According to r2SCAN, Ni3Cu3Te in C2/m has a volume of 13.9 Å³/atom. At the r2SCAN+rVV10 level, Au6AlP3 in P-3m1, No. 164 shows a net moment of 0.00 μB/atom. According to r2SCAN+U, Na2MnO4 in Cmcm has a shear modulus of 20 GPa and a Young's modulus of 52 GPa. At the r2SCAN level, a (11-23)-oriented surface of Ba3Sb2O8 in R-3m, No. 166 shows a surface energy of 0.61 J/m2. According to r2SCAN, Ba4GeC3 in C2/m, No. 12 has an energy of formation of -0.32 eV/atom. According to r2SCAN, TiNbWAu in P4/nmm has a bulk modulus of 192 GPa. According to AFQMC on cohesion (against r2SCAN), LiAlTiO4 in Imma, No. 74 has a correction by AFQMC to the cohesive energy of -0.05 eV per atom. At the r2SCAN level, Ru3Pt3Ga in R-3m, No. 166 (spin polarisation off) shows an energy of formation of -0.19 eV/atom. At the r2SCAN level, Y2Ge in Ima2, No. 46 shows an energy of formation of -0.79 eV/atom. According to r2SCAN, ZrTi2Nb in Pmm2, No. 25 has a volume of 18.9 Å³/atom. At the r2SCAN level, ScV2Ge in Cmcm, No. 63 shows a volume of 16.5 Å³/atom. According to r2SCAN, ScIn2N3 in P63mc has a volume of 15.2 Å³/atom. According to r2SCAN, Sr2MnOS3 in P-1, No. 2 has an energy of formation of -1.99 eV/atom. According to r2SCAN, Sr2Sc2Se5 in C2/c, No. 15 has a net moment of 0.00 μB/atom. At the r2SCAN+U level, a (111)-oriented surface of La3Mg4Sb5O21 in P1, No. 1 shows a surface energy of 1.43 J/m2. According to r2SCAN+rVV10, MoSe4 in P-1 has a density of 5.62 g/cm³, an energy above competing phases of 28 meV/atom and a cohesive energy of 3.79 eV/atom.